{"formula": "monoclinic HfO₂", "sg": "P2₁/c, monoclinic", "case": "substitutional Sr impurity at the Hf site (SrHf), total magnetization (μB): 0 for q = 0, 1 for q = -1, metastable minimum for q = -1", "xc": "HISS", "remark": "one charge is never the lowest (negative U); one vibration describes it poorly; such values missed their lab check", "effective phonon energy ħΩ in charge state 0, along the 0/-1 configuration coordinate [meV]": 80, "SHR in charge state -1, from the geometry of charge state 0": 100, "effective phonon energy ħΩ in charge state -1, along the 0/-1 configuration coordinate [meV]": 41}
{"formula": "NH₂ on C-precovered Mo(321) (9.0 C/nm²)", "case": "lateral cell area: 1.11 nm²", "xc": "rev-vdW-DF2", "remark": "this method missed its lab check on clean surfaces; the surface itself rearranges; the layer rearranges into a higher form than its reference, and a lower one may exist; the search may have missed a lower arrangement of the layer; may include a further rebuilding of the surface", "formation energy (reference species: NH₃(g), H₂(g)) [eV]": -1.37, "adsorption energy difference from the bare surface (positive if weaker) [eV]": 0.35}
{"formula": "InGaZnO₄ in the amorphous phase", "case": "O atom (bonded to 2 In, 1 Ga and 1 Zn; 3.33 Å from the defect) at an O vacancy holding two H (charge 0; as two H on metals; the missing O was bonded to 1 In, 1 Ga and 1 Zn; nearest metals Ga at 1.9 Å, Zn at 2.3 Å, In at 2.5 Å, Ga at 2.8 Å and Ga at 3.1 Å)", "xc": "LAK on r2SCAN geometries", "remark": "such values missed their lab check; a learned potential made the glass; includes a lasting rearrangement of the glass", "C_Q(¹⁷O) [MHz]": 0.67}
{"formula": "h-BN", "case": "substitutional Al impurity at the B site (AlB)", "xc": "r2SCAN+rVV10 with HSE06 band edges", "remark": "may be too deep; the host's gap may be too narrow; the carriers may be the host's own", "(0/-2) defect level above the top of the valence band [eV]": 5.07, "(0/-2) defect level below the bottom of the conduction band [eV]": 0.44}
{"formula": "Ba-substituted polar orthorhombic Hf₀.₅Zr₀.₅O₂ with Ba on 3.12% of cation sites and 1.56% of the O sites vacant to compensate it", "case": "(111)-oriented film, ε = +1% (biaxial), one Zr₁₆Hf₁₅BaO₆₃ special quasirandom structure, monodomain, x1 along the long cell axis, x3 along P referenced to fluorite", "xc": "r²SCAN", "remark": "not checked against measurements", "stiffness coefficient C11 [GPa]": 310, "stiffness coefficient C22 [GPa]": 358, "stiffness coefficient C33 [GPa]": 363, "stiffness coefficient C23 [GPa]": 114, "stiffness coefficient C13 [GPa]": 86, "stiffness coefficient C12 [GPa]": 111}
{"formula": "gaseous SiH3OO", "case": "name: silylperoxyl radical", "xc": "B2GP-PLYP-D3(BJ)//ωB97X-D3(BJ)", "remark": "not checked against measurements", "IE_v [eV]": 10.48, "vertical electron affinity [eV]": 1.12, "adiabatic electron affinity including structural rearrangement of the anion [eV]": 2.62, "vertical detachment energy (VDE) of the structurally rearranged anion [eV]": 3.97}
{"formula": "C", "sg": "Fd-3m, cubic", "case": "slip by 1/2[1-10] on (111), shuffle-type slip, 2×10²⁰ e⁻/cm³ of free carriers", "xc": "HSE06 on r2SCAN geometries", "remark": "not checked against measurements", "γus (normal relaxation only) [mJ/m²]": 9860}
{"formula": "amorphous In-Ga-Zn oxide (In:Ga:Zn = 2:1:1)", "case": "O atom (bonded to 2 In and 2 Zn; 3.41 Å from the defect) at interstitial H (charge -1; as H on metal; nearest metals In at 1.8 Å, In at 2.3 Å, Zn at 2.4 Å, Zn at 3.0 Å and Zn at 3.1 Å)", "xc": "r²SCAN", "remark": "such values missed their lab check; a learned potential made the glass; usually not the lowest form at this charge", "C_Q(¹⁷O) [MHz]": -2.70, "ηQ": 0.56}